Computed values

Q: What does scalar-relativistic r2SCAN give for a free pair of neutral argon and niobium atoms (lowest electronic state found, unrestricted calculation)?
A: The net number of unpaired electrons at 2 Å is 5, the net number of unpaired electrons at 2.2 Å is 5, the net number of unpaired electrons at 2.4 Å is 5, the net number of unpaired electrons at 2.6 Å is 5 and the net number of unpaired electrons at 2.8 Å is 5.

Q: What does scalar-relativistic r2SCAN give for a free pair of neutral krypton and ruthenium atoms (lowest electronic state found, unrestricted calculation)?
A: The net number of unpaired electrons at 1.5 Å is 2, the net number of unpaired electrons at 1.6 Å is 2, the net number of unpaired electrons at 1.8 Å is 2, the net number of unpaired electrons at 2 Å is 2, the net number of unpaired electrons at 2.2 Å is 2 and the net number of unpaired electrons at 2.4 Å is 4.

Task: estimate the scalar-relativistic MP2 result for a free pair of neutral iron and thallium atoms (lowest electronic state found, unrestricted calculation) (remark: unlike r2SCAN's).
Answer: net number of unpaired electrons at 1.3 Å 5 and net number of unpaired electrons at 2 Å 5

Q: What does scalar-relativistic r2SCAN give for a free pair of neutral silicon and ruthenium atoms (lowest electronic state found, unrestricted calculation)?
A: The net number of unpaired electrons at 0.2 Å is 2, the net number of unpaired electrons at 0.25 Å is 2, the net number of unpaired electrons at 0.3 Å is 2, the net number of unpaired electrons at 0.35 Å is 2, the net number of unpaired electrons at 0.4 Å is 0.00 and the net number of unpaired electrons at 0.45 Å is 0.00.

Task: estimate the scalar-relativistic r2SCAN result for a free pair of neutral helium and zinc atoms (lowest electronic state found, unrestricted calculation).
Answer: net number of unpaired electrons at 1.2 Å 0.00, net number of unpaired electrons at 1.3 Å 0.00, net number of unpaired electrons at 1.4 Å 0.00, net number of unpaired electrons at 1.5 Å 0.00, net number of unpaired electrons at 1.6 Å 0.00 and net number of unpaired electrons at 1.8 Å 0.00

Q: What does scalar-relativistic r2SCAN give for a free pair of neutral carbon and cadmium atoms (lowest electronic state found, unrestricted calculation) (remark: spin-contaminated, so the true ground state's may differ)?
A: The net number of unpaired electrons at 2 Å is 2.

Task: estimate the scalar-relativistic ωB97M-V result for a free pair of neutral chlorine and selenium atoms (lowest electronic state found, unrestricted calculation) (remark: unlike r2SCAN's).
Answer: net number of unpaired electrons at 0.3 Å 1, net number of unpaired electrons at 0.35 Å 1 and net number of unpaired electrons at 0.8 Å 1

Q: What does scalar-relativistic r2SCAN give for a free pair of neutral manganese and tungsten atoms (lowest electronic state found, unrestricted calculation)?
A: The net number of unpaired electrons at 0.3 Å is 5, the net number of unpaired electrons at 0.35 Å is 5, the net number of unpaired electrons at 0.4 Å is 3, the net number of unpaired electrons at 0.45 Å is 3, the net number of unpaired electrons at 0.5 Å is 3 and the net number of unpaired electrons at 0.6 Å is 3.

Q: What does scalar-relativistic LDA give for a free pair of neutral magnesium and hafnium atoms (lowest electronic state found, unrestricted calculation) (remark: unlike r2SCAN's)?
A: The net number of unpaired electrons at 0.3 Å is 0.00, the net number of unpaired electrons at 0.6 Å is 0.00, the net number of unpaired electrons at 1.4 Å is 0.00, the net number of unpaired electrons at 1.8 Å is 2, the net number of unpaired electrons at 2 Å is 2 and the net number of unpaired electrons at 2.2 Å is 2.

Task: estimate the scalar-relativistic r2SCAN result for an isolated pair of neutral Be and V atoms (lowest electronic state found, spin-unrestricted) (remark: spin-contaminated, so the true ground state's may differ).
Answer: net number of unpaired electrons at 0.2 Å 1, net number of unpaired electrons at 1.4 Å 3, net number of unpaired electrons at 1.5 Å 5, net number of unpaired electrons at 1.6 Å 5 and net number of unpaired electrons at 1.8 Å 5

Q: What does scalar-relativistic MP2 give for a free pair of neutral arsenic and krypton atoms (lowest electronic state found, unrestricted calculation) (remark: unlike r2SCAN's)?
A: The net number of unpaired electrons at 2.4 Å is 3.

Q: What does scalar-relativistic Hartree-Fock give for an isolated pair of neutral Sc and Zr atoms (lowest electronic state found, spin-unrestricted) (remark: unlike r2SCAN's)?
A: The net number of unpaired electrons at 1.6 Å is 5, the net number of unpaired electrons at 2 Å is 7 and the net number of unpaired electrons at 2.2 Å is 7.